CCSD(T) with measured sublimation enthalpies run on reaction Ru(dmbd)(CO)3(g) → Ru(s) + dmbd(g) + 3 CO(g), dmbd: 2,3-dimethylbutadiene finished: 298 K reaction enthalpy = 1.86 eV
ωB97M-V//r2SCAN+rVV10 run on amorphous SiO2 surface with an OH density of 4.1 nm⁻², reaction OH* + aniline → NHPh* + H2O, 1.45 nm² periodic slab model (remark: not checked against measurements; one patch of a glass that a learned potential made; the slab has a lower form) finished: ΔEr for non-interacting reactants going to non-interacting products = 0.40 eV
ωB97M-V//ωB97X-D3(BJ) run on gas-phase DEA reaction YCl3 + e⁻ → YCl2 + Cl⁻ (remark: not checked against measurements) finished: thermodynamic threshold energy at 0 K = 1.76 eV
rev-vdW-DF2 run on surface reaction AlHI_ads → AlI_ads + H_ads on single-crystal Cu(111) (remark: this method missed its lab check; an adsorbate has partly split) finished: reaction barrier measured from the adsorbed reactant = 0.27 eV